Calculated properties

Compound	Symmetry	System	Method	Result
aluminum arsenide	-	(10-10)-oriented film, thickness ≈ 14 Å	LAK	ionization potential 5.64 eV
CaFI	P6_3/mmc	(11-20) surface plane, 11.0 Å thick	DFT (PBE)	E_vac − E_CBM 2.14 eV
Ga2CaAs2	R-3m	(11-20) surface plane, 6.1 Å thick	rev-vdW-DF2	calculated band gap 0.00 eV
indium disilicate	C2/m	(110) surface plane, 5.1 Å thick	HSE06@PBE	ionization potential 8.64 eV